| crystal | symmetry | system | functional | remark | result |
|---|---|---|---|---|---|
| Rh2AgZn3 | Cmmm | - | r²SCAN+rVV10 | - | calculated band gap 0.0 eV |
| tetragonal CuSb₃Zr₂ | P4̄m2, no. 115 | (001) face | DFT (r2SCAN) | - | adsorption energy of whole NH3 in r2SCAN -0.67 eV |
| CoLuO₃ perovskite | - | (100) face, ISPIN = 1 | DFT (r2SCAN) | - | surface energy 1.9 J/m2 |
| La2WN3 | Immm | (110) surface | DFT (r2SCAN) | - | work function 2.9 eV |
| Mg5CdO6 | C2/m | - | r²SCAN+rVV10 | - | mean electron effective mass 0.35 m_e |
| monoclinic O₂₀Sn₉Ti | C2/m, no. 12 | - | DFT (r2SCAN) | - | formation energy -2.0 eV/atom |
| monoclinic Cs₂O₄W | C2/m, no. 12 | - | hybrid DFT (HSE06) | - | calculated least direct gap 6.55 eV |
| triclinic F₄₈In₈IrP₇ | P1̄, no. 2 | - | DFT (r2SCAN) | - | shear modulus 4 GPa; Young's modulus 12 GPa |
| D024 Pd₃Zr | P6₃/mmc, no. 194 | - | DFT (r2SCAN) | - | density 10.65 g/cm³; energy above competing phases -140 meV/atom; cohesive energy 5.34 eV/atom; states at Fermi level 0.19 per eV per atom |
| Pb7MgTi8O24 | Pm-3m | - | hybrid DFT (HSE06) | - | calculated band gap with spin-orbit coupling 2.67 eV; density 7.80 g/cm³; energy above competing phases 102 meV/atom |
| CrB-type GaNd | - | - | r²SCAN+rVV10 | 4f moments left out; the magnetic order is undecided | net magnetic moment 0.1 μB/atom |
| monoclinic Ba₂PtSb₂ | C2/m, no. 12 | (201̄) face | DFT-PBEsol | - | surface energy 0.5 J/m2 |
| orthorhombic Ag₇Al₃ | Pmmn, no. 59 | (010) face | DFT (r2SCAN) | - | work function 4.6 eV |
| orthorhombic S₂Se₂TaTl₃ | Fmm2, no. 42 | - | r²SCAN+rVV10 | - | density 7.17 g/cm³; energy above competing phases -1 meV/atom; cohesive energy 4.08 eV/atom |
| cubic AuNb₆Sb | Pm3̄, no. 200 | (221) face | DFT (r2SCAN) | - | surface energy 2.1 J/m2 |
| hexagonal Mn₃NiZr₂ | P6₃/mmc, no. 194 | - | DFT (r2SCAN) | - | bulk modulus 108 GPa |
| hexagonal C₆N₁₆ | P6₃/m, no. 176 | - | DFT (r2SCAN) | - | shear modulus 5 GPa; Young's modulus 13 GPa |
| MnPd5 | P-62m | - | DFT (r2SCAN) | - | shear modulus 52 GPa; Young's modulus 140 GPa |
| hexagonal As₂CaNi₂Zr | P6₃/mmc, no. 194 | (101̄3) face, ISPIN = 1 | r²SCAN+rVV10 | - | surface energy 1.5 J/m2 |
| orthorhombic B₄VY | Pbam, no. 55 | - | r²SCAN+rVV10 | - | volume 10 Å³/atom |
| monoclinic ClO₃SnTb | C2/m, no. 12 | - | hybrid DFT (HSE06) | - | formation energy -2.5 eV/atom |
| orthorhombic AlCuNi | Cmcm, no. 63 | - | DFT (r2SCAN) | - | shear modulus 64 GPa; Young's modulus 170 GPa |
| trigonal NiRh₂Zn₃ | P3̄m1, no. 164 | - | r²SCAN+rVV10 | - | shear modulus 77 GPa; Young's modulus 205 GPa |
| orthorhombic IrMgNi | Imma, no. 74 | (013) face | r²SCAN+rVV10 | - | work function 4.4 eV |